A Ga atom (bonded to 4 O; 3.51 Å from the defect) at interstitial H (charge -1; as H on metal; nearest metals In at 1.7 Å, Ga at 2.9 Å, In at 2.9 Å, Ga at 3.4 Å and Ga at 3.5 Å) in reduced-density amorphous InGaZnO₄ (ρ = 5.53 g cm⁻³) was studied in LAK on r2SCAN geometries (remark: such values missed their lab check; a learned potential made the glass; usually not the lowest form at this charge; includes a lasting rearrangement of the glass), where its C_Q (e²qQ/h) of ⁷¹Ga equals 18.4 MHz.